Simulation summary

formula, system, theory, remark, result
aqueous [Fe(C4H5NO4)(H2O)3]⁺, "octahedral, sextet, ligand bound by 1 amine N and 2 carboxyl O; ligand, in any protonation state: iminodiacetate", ωB97M-V/SMD//B3LYP-D4 with no outer waters, -, intrinsic atomic orbital partial charge on iron 1.92 e; intrinsic atomic orbital charge on the iminodiacetate ligand -1.29 e; IAO group charge averaged over the water ligands 0.13 e; IAO partial charge of the most positively charged hydrogen atom 0.451 e; unpaired spin population on the Fe atom 4.32
aqueous-phase [Fe(CN)(H2O)5]2+, "octahedral, sextet, ligand bound by 1 C; ligand, in any protonation state: cyanide", ωB97M-V/SMD//B3LYP-D4 with no outer waters, -, intrinsic atomic orbital partial charge on iron 1.95 e; total IAO charge on coordinated CN -0.70 e; IAO group charge averaged over the water ligands 0.15 e; IAO partial charge of the most positively charged hydrogen atom 0.457 e; unpaired spin population on the Fe atom 4.39
triply charged cation [Fe(NH2OH)2(H2O)4]³⁺ in water, "octahedral, sextet, ligand bound by 2 O on N, protonated at amine N ×2; ligand, in any protonation state: hydroxylamine", ωB97M-V/SMD//B3LYP-D4 with no outer waters, -, intrinsic atomic orbital partial charge on iron 1.91 e; average net charge per NH2OH ligand from IAO population analysis 0.28 e; IAO group charge averaged over the water ligands 0.13 e; IAO partial charge of the most positively charged hydrogen atom 0.451 e; unpaired spin population on the Fe atom 4.31
aqueous-phase [Fe(C6H5O2)(H2O)4]2+, "octahedral, sextet, ligand bound by 1 phenolic O and 1 phenolic OH, protonated at coordinated phenolic O; ligand, in any protonation state: catecholate", ωB97M-V/SMD//B3LYP-D4 with no outer waters, "a ligand is largely a radical, so the oxidation state is only formal", intrinsic atomic orbital partial charge on iron 1.50 e; intrinsic atomic orbital charge on the catecholate ligand 0.10 e; IAO group charge averaged over the water ligands 0.10 e; IAO partial charge of the most positively charged hydrogen atom 0.456 e; unpaired spin population on the Fe atom 3.85
[FeCl2(OH)(H2O)2]⁰(aq), "distorted trigonal bipyramidal, sextet", ωB97M-V/SMD//B3LYP-D4 with no outer waters, -, intrinsic atomic orbital partial charge on iron 1.74 e; mean IAO partial charge on the Cl ligands -0.67 e; q_IAO(OH ligand) -0.60 e; IAO group charge averaged over the water ligands 0.10 e; IAO partial charge of the most positively charged hydrogen atom 0.445 e; unpaired spin population on the Fe atom 4.19
triply charged cation [Fe(NH3)(H2O)5]³⁺ in water, "octahedral, sextet", ωB97M-V/SMD//B3LYP-D4 with no outer waters, -, intrinsic atomic orbital partial charge on iron 2.00 e; intrinsic atomic orbital charge on the ammonia ligand 0.22 e; IAO group charge averaged over the water ligands 0.15 e; IAO partial charge of the most positively charged hydrogen atom 0.459 e; unpaired spin population on the Fe atom 4.41
aqueous [Fe(C3H4N2)(H2O)5]³⁺, "octahedral, sextet, ligand bound by 1 ring N, protonated at ring N; ligand, in any protonation state: imidazole", ωB97M-V/SMD//B3LYP-D4 with no outer waters, -, intrinsic atomic orbital partial charge on iron 1.99 e; intrinsic atomic orbital charge on the imidazole ligand 0.25 e; IAO group charge averaged over the water ligands 0.15 e; IAO partial charge of the most positively charged hydrogen atom 0.457 e; unpaired spin population on the Fe atom 4.40
aqueous [Fe(CH4N2S)(H2O)5]³⁺, "octahedral, sextet, ligand bound by 1 S; ligand, in any protonation state: thiourea", ωB97M-V/SMD//B3LYP-D4 with no outer waters, -, intrinsic atomic orbital partial charge on iron 1.86 e; intrinsic atomic orbital charge on the thiourea ligand 0.43 e; IAO group charge averaged over the water ligands 0.14 e; IAO partial charge of the most positively charged hydrogen atom 0.456 e; unpaired spin population on the Fe atom 4.29
aqueous-phase [Fe(NH3)5(H2O)]2+, "octahedral, quintet", ωB97M-V/SMD//B3LYP-D4 with no outer waters, -, intrinsic atomic orbital partial charge on iron 1.38 e; mean q_IAO per NH₃ ligand 0.11 e; net IAO charge on the coordinated water molecule 0.07 e; IAO partial charge of the most positively charged hydrogen atom 0.425 e; unpaired spin population on the Fe atom 3.78
Fe(C2O4)2(H2O)2⁻ (aq), "octahedral, sextet, ligand bound by 4 carboxyl O; ligand, in any protonation state: oxalate", ωB97M-V/SMD//B3LYP-D4 with no outer waters, -, intrinsic atomic orbital partial charge on iron 1.91 e; mean intrinsic atomic orbital charge per oxalate ligand -1.57 e; IAO group charge averaged over the water ligands 0.11 e; IAO partial charge of the most positively charged hydrogen atom 0.445 e; unpaired spin population on the Fe atom 4.32
aqueous-phase [Fe(C2H3O2)(H2O)5]2+, "octahedral, sextet, ligand bound by 1 carboxyl O; ligand, in any protonation state: acetate", ωB97M-V/SMD//B3LYP-D4 with no outer waters, -, intrinsic atomic orbital partial charge on iron 1.97 e; intrinsic atomic orbital charge on the acetate ligand -0.58 e; IAO group charge averaged over the water ligands 0.12 e; IAO partial charge of the most positively charged hydrogen atom 0.455 e; unpaired spin population on the Fe atom 4.37
aqueous-phase [Fe(H2O)6]2+, "octahedral, quintet", ωB97M-V/SMD//B3LYP-D4 with no outer waters, -, intrinsic atomic orbital partial charge on iron 1.45 e; IAO group charge averaged over the water ligands 0.09 e; IAO partial charge of the most positively charged hydrogen atom 0.437 e; unpaired spin population on the Fe atom 3.80
[Fe(C4H4O6)(H2O)4]⁺ dissolved in water, "octahedral, sextet, ligand bound by 1 alcohol O and 1 carboxyl O, protonated at alcohol O and carboxyl O; ligand, in any protonation state: L-tartrate", ωB97M-V/SMD//B3LYP-D4 with no outer waters, -, intrinsic atomic orbital partial charge on iron 1.89 e; intrinsic atomic orbital charge on the L-tartrate ligand -1.30 e; IAO group charge averaged over the water ligands 0.10 e; IAO partial charge of the most positively charged hydrogen atom 0.445 e; unpaired spin population on the Fe atom 4.29
aqueous-phase [Fe(H2PO2)(H2O)5]2+, "octahedral, sextet, ligand bound by 1 O; ligand, in any protonation state: hypophosphite", ωB97M-V/SMD//B3LYP-D4 with no outer waters, -, intrinsic atomic orbital partial charge on iron 1.97 e; total IAO charge on coordinated H2PO2 -0.59 e; IAO group charge averaged over the water ligands 0.12 e; IAO partial charge of the most positively charged hydrogen atom 0.454 e; unpaired spin population on the Fe atom 4.37
aqueous-phase [Fe(C2H4NO2)(H2O)4]2+, "octahedral, sextet, ligand bound by 1 O on N and 1 carbonyl O, protonated at amide N; ligand, in any protonation state: acetohydroxamate", ωB97M-V/SMD//B3LYP-D4 with no outer waters, -, intrinsic atomic orbital partial charge on iron 1.81 e; intrinsic atomic orbital charge on the acetohydroxamate ligand -0.30 e; IAO group charge averaged over the water ligands 0.12 e; IAO partial charge of the most positively charged hydrogen atom 0.449 e; unpaired spin population on the Fe atom 4.20
aqueous-phase [Fe(CH2N4)(OH)(H2O)4]2+, "octahedral, sextet, ligand bound by 1 ring N, protonated at ring N; ligand, in any protonation state: tetrazolate", ωB97M-V/SMD//B3LYP-D4 with no outer waters, -, intrinsic atomic orbital partial charge on iron 1.90 e; intrinsic atomic orbital charge on the tetrazolate ligand 0.18 e; q_IAO(OH ligand) -0.54 e; IAO group charge averaged over the water ligands 0.12 e; IAO partial charge of the most positively charged hydrogen atom 0.449 e; unpaired spin population on the Fe atom 4.30
Fe(CN)3(H2O)3⁻ (aq), "octahedral, quintet, ligand bound by 3 C; ligand, in any protonation state: cyanide", ωB97M-V/SMD//B3LYP-D4 with no outer waters, a species may have a lower form, intrinsic atomic orbital partial charge on iron 1.30 e; average net charge per CN ligand from IAO population analysis -0.84 e; IAO group charge averaged over the water ligands 0.07 e; IAO partial charge of the most positively charged hydrogen atom 0.427 e; unpaired spin population on the Fe atom 3.75
[FeCl2(H2O)4]⁺ dissolved in water, "octahedral, sextet", ωB97M-V/SMD//B3LYP-D4 with no outer waters, -, intrinsic atomic orbital partial charge on iron 1.79 e; mean IAO partial charge on the Cl ligands -0.62 e; IAO group charge averaged over the water ligands 0.11 e; IAO partial charge of the most positively charged hydrogen atom 0.445 e; unpaired spin population on the Fe atom 4.26
[Fe(C7H3NO4)(H2O)3]⁺ dissolved in water, "distorted octahedral, sextet, ligand bound by 2 carboxyl O and 1 ring N; ligand, in any protonation state: dipicolinate", ωB97M-V/SMD//B3LYP-D4 with no outer waters, -, intrinsic atomic orbital partial charge on iron 1.92 e; intrinsic atomic orbital charge on the dipicolinate ligand -1.32 e; IAO group charge averaged over the water ligands 0.13 e; IAO partial charge of the most positively charged hydrogen atom 0.452 e; unpaired spin population on the Fe atom 4.32
aqueous [Fe(NH2OH)(H2O)5]³⁺, "octahedral, sextet, ligand bound by 1 O on N, protonated at amine N; ligand, in any protonation state: hydroxylamine", ωB97M-V/SMD//B3LYP-D4 with no outer waters, -, intrinsic atomic orbital partial charge on iron 1.95 e; total IAO charge on coordinated NH2OH 0.32 e; IAO group charge averaged over the water ligands 0.15 e; IAO partial charge of the most positively charged hydrogen atom 0.455 e; unpaired spin population on the Fe atom 4.35
aqueous-phase [Fe(C4H5NO2)(OH)(H2O)4]2+, "octahedral, sextet, ligand bound by 1 carbonyl O, protonated at amide N; ligand, in any protonation state: succinimidate", ωB97M-V/SMD//B3LYP-D4 with no outer waters, -, intrinsic atomic orbital partial charge on iron 1.92 e; intrinsic atomic orbital charge on the succinimidate ligand 0.12 e; IAO group charge averaged over the water ligands 0.12 e; q_IAO(OH ligand) -0.53 e; IAO partial charge of the most positively charged hydrogen atom 0.449 e; unpaired spin population on the Fe atom 4.32
aqueous-phase [Fe(C2H3N3)(OH)(H2O)4]2+, "octahedral, sextet, ligand bound by 1 ring N, protonated at ring N; ligand, in any protonation state: 1,2,4-triazole", ωB97M-V/SMD//B3LYP-D4 with no outer waters, -, "intrinsic atomic orbital partial charge on iron 1.90 e; intrinsic atomic orbital charge on the 1,2,4-triazole ligand 0.17 e; q_IAO(OH ligand) -0.55 e; IAO group charge averaged over the water ligands 0.12 e; IAO partial charge of the most positively charged hydrogen atom 0.449 e; unpaired spin population on the Fe atom 4.30"
aqueous [Fe(C6H5N3)(H2O)5]²⁺, "octahedral, quintet, ligand bound by 1 ring N, protonated at ring N; ligand, in any protonation state: benzotriazole", ωB97M-V/SMD//B3LYP-D4 with no outer waters, -, intrinsic atomic orbital partial charge on iron 1.43 e; intrinsic atomic orbital charge on the benzotriazole ligand 0.12 e; IAO group charge averaged over the water ligands 0.09 e; IAO partial charge of the most positively charged hydrogen atom 0.436 e; unpaired spin population on the Fe atom 3.79